Computed values

BEEF-vdW on rev-vdW-DF2 geometries predicts that an ordered monolayer of the carboxylic acid C12H24O2 (R-COOH → RCOO* + ½ H2, R = undecyl) on bare Ir(111) surface (5.24 molecules per nm², 1 per cell) (remark: not checked against measurements) has a work function of the uncoated surface of 5.72 eV.
rev-vdW-DF2 gives an ordered monolayer of the carboxylic acid C13H10O2 (R-COOH → RCOO* + ½ H2, R = biphenyl-4-yl) on bare Al(111) surface (3.63 molecules per nm², 1 per cell) (remark: not checked against measurements) a work function of the uncoated surface of 4.25 eV.
optB88-vdW on rev-vdW-DF2 geometries predicts that an ordered monolayer of the thiol C2H6S (R-SH → RS* + ½ H2, R = ethyl) on unmodified RuAl (110) surface (5.32 molecules per nm², 2 per cell) (remark: not checked against measurements; r2SCAN+rVV10's magnetism here may be an artefact; noisy by about 0.05 eV) has a work function of the uncoated surface of 4.91 eV.
r2SCAN+rVV10 on rev-vdW-DF2 geometries predicts that an ordered monolayer of the carboxylic acid C19H38O2 (R-COOH → RCOO* + H*, R = octadecyl, H* on a surface anion) on unmodified RuO2 (110) surface (5.1 molecules per nm², 2 per cell) (remark: not checked against measurements; r2SCAN+rVV10's magnetism here may be an artefact) has a work function of the uncoated surface of 5.61 eV.
optB88-vdW on rev-vdW-DF2 geometries predicts that an ordered monolayer of the phosphonic acid C10H6F17O3P (R-PO(OH)2 → RPO3H* + ½ H2, R = 1H,1H,2H,2H-perfluorodecyl) on bare Pd(111) surface (2.54 molecules per nm², 1 per cell) (remark: not checked against measurements; r2SCAN+rVV10's magnetism here may be an artefact; noisy by about 0.05 eV) has a work function of the uncoated surface of 5.60 eV.
rev-vdW-DF2 gives an ordered monolayer of the amine C4H11N (R-NH2 → RNH2*, R = butyl) on clean (001) surface of tetragonal, β-Mo2N-structured W2N (3.64 molecules per nm², 2 per cell) (remark: not checked against measurements) a work function of the uncoated surface of 4.23 eV.
optB88-vdW on rev-vdW-DF2 geometries gives an ordered monolayer of the phosphonic acid C10H6F17O3P (R-PO(OH)2 → RPO3H* + ½ H2, R = 1H,1H,2H,2H-perfluorodecyl) on bare Ru(0001) surface (2.65 molecules per nm², 1 per cell) (remark: not checked against measurements; noisy by about 0.05 eV) a work function of the uncoated surface of 5.33 eV.
optB88-vdW on rev-vdW-DF2 geometries gives an ordered monolayer of the alkyne C20H38 (R-C≡CH → RCC* + ½ H2, R = octadecyl) on bare TiN(100) (3.2 molecules per nm², 2 per cell) (remark: not checked against measurements; noisy by about 0.05 eV) a work function of the uncoated surface of 3.20 eV.